{"compound": "hexagonal Al1 Ir3 Pr2 (0001) surface", "space_group": "P63/mmc, no. 194", "method": "r2SCAN", "work function φ [eV]": 2.62}
{"compound": "cubic Al2 Li1 Rh1", "space_group": "Fm-3m, no. 225", "method": "r2SCAN", "energy cost of the most favourable interchange of two atoms of different species [eV]": 0.78}
{"compound": "orthorhombic Ge2 La1 (111) surface", "space_group": "Cmmm, no. 65", "method": "r2SCAN", "remark": "on the first side of (111), O next to La, H to Ge and La", "r2SCAN H2O* dissociation barrier [eV]": 0.59, "EFS(H2O dissociation, adjacent fragments, r²SCAN) [eV]": -0.83, "r2SCAN transition-state energy for H2O dissociation [eV]": -0.342}
{"compound": "tetragonal Al1 Mg8 (110) surface", "space_group": "I4/mmm, no. 139", "method": "r2SCAN+rVV10", "work function φ [eV]": 3.81}
{"compound": "cubic Be1 Te4 Zn3", "space_group": "P-43m, no. 215", "method": "the study of doping limits (r2SCAN+rVV10, against HSE06's band edges)", "E_CBM − E_pin for n-type doping [eV]": 1.06, "p-type doping limit relative to the valence band maximum [eV]": -0.69}
{"compound": "Bi12GeO20", "space_group": "I23", "method": "HSE06", "computed minimum direct band gap [eV]": 3.93}
{"compound": "orthorhombic B4 Hf1 Nb1", "space_group": "Immm, no. 71", "method": "r2SCAN", "compression modulus [GPa]": 275}
{"compound": "MnRu3", "space_group": "P63/mmc", "method": "r2SCAN", "formation enthalpy [eV/atom]": -0.03}
{"compound": "ε1-Cu3Ge", "space_group": "Pmmn, no. 59", "method": "r2SCAN", "mass per unit volume [g/cm³]": 8.80, "decomposition energy (negative if stable) [meV/atom]": 17, "density of states at the Fermi level [per eV per atom]": 0.26}
{"compound": "Na2HfCl6", "space_group": "R-3", "method": "evGW0", "computed band gap [eV]": 7.73}
{"compound": "Ag2MgSiTe4", "space_group": "I-4", "method": "r2SCAN", "computed band gap [eV]": 1.32}
{"compound": "WC-type VN (21-30) surface", "method": "PBEsol", "E_surf [J/m2]": 3.70}
{"compound": "monoclinic Fe6 Ge5 (111) surface", "space_group": "C2/m, no. 12", "method": "r2SCAN", "E_surf [J/m2]": 1.12}
{"compound": "triclinic Ag8 Cd4 S1 Se8 Si4 Te7", "space_group": "P1, no. 1", "method": "r2SCAN+rVV10", "formation enthalpy [eV/atom]": -0.31}
{"compound": "Ca2Pd2Sb", "space_group": "Fdd2", "system": "(011) surface", "method": "r2SCAN", "E_surf [J/m2]": 0.79}
{"compound": "tetragonal Ag1 Cd1 Cu1 Se4 Sn1 (123) surface", "space_group": "I-4, no. 82", "method": "r2SCAN", "E_surf [J/m2]": 0.42}